Q: What does HSE06 give for a (100) film of Ca2Ni2Ge (about 9 Å thick (on the ordered crystal's own axes), with Sr for the outermost Ca)?
A: The theoretical band gap is 0.00 eV.

Q: What does HSE06 give for the (110) surface of MgSc2Hf (P4/mmm) (4.5 Å film) (remark: doubtful: it includes the strain energy of another functional's geometry)?
A: The surface energy is 1.19 J/m2.

Task: estimate the PBEsol+SOC result for cubic BaSrLaFeO6 (F-43m, cubic) (remark: not the ground state; doubtful: it includes the strain energy of another functional's geometry).
Answer: energy of mixing from Ba2LaFeO6 and Sr2LaFeO6 in the Fm-3m structure 1.468 meV/atom

Q: What does r2SCAN give for a Bi_Ge center in monoclinic Li2ZnGeS4 (Pc, monoclinic) (1 of 4 replaced)?
A: The substitution energy is 1.85 eV.

Q: What does PBEsol give for Ni substituting for Al in Al2SiS (I-42d) (1 in 32)?
A: The theoretical gap between filled and empty levels is 0.048 eV.

Q: What does r²SCAN+rVV10 give for Heusler MnFe2Si?
A: The density of states within about 0.4 eV of the Fermi level is 0.724 states/eV per atom, the spin polarisation near the Fermi level is 93.54 % and the largest spin moment on one atom is 2.814 μB.

Task: estimate the PBEsol result for the (10-10) surface of FeCo8Ni3 (P-31m) (7.4 Å film).
Answer: magnetic moment 1.53 μB/atom

Q: What does AM05 give for cubic VMnFeCo (F-43m, cubic) (remark: doubtful)?
A: The magnetic moment is 1.20 μB/atom.

Q: What does HISS+SOC give for the (100) surface of TaWMo (I4mm) (12.7 Å film)?
A: The density of states within about 0.2 eV of the Fermi level is 0.540 states/eV per atom.

Q: What does mBEEF give for monoclinic In3AlPAs3 (Pm, monoclinic)?
A: The theoretical widest gap near the Fermi level is 0.762 eV and the theoretical gap between filled and empty levels is 0.762 eV.

Q: What does PBEsol give for Nb5Cr4Fe (P4/mmm)?
A: The transverse speed of sound in a polycrystal is 2.828 km/s and the elastic Debye temperature is 391.2 K.

Q: What does HSE06 give for a Pt_Si center in hexagonal silicon(IV) oxide (SiO2) (P6322, hexagonal) (1 of 12 replaced)?
A: The lattice constant a is 4.986 Å, the lattice constant c is 8.770 Å, the mean distance from the doped site to its 4 nearest neighbours is 1.917 Å and the change in volume per atom is -1.231 %.